Calculated properties

Task: estimate the DFT-r2SCAN result for C_N (site 1 of 7) in Y2Sc2In3N7 (Imm2) (x_C = 7.14%) (remark: doubtful: the moment doesn't fit the electron count, so bands are partly filled on this k-mesh).
Answer: calculated largest spacing between adjacent energy levels near the Fermi level 0.932 eV and calculated energy of the lowest unoccupied state relative to the highest occupied state 0.000 eV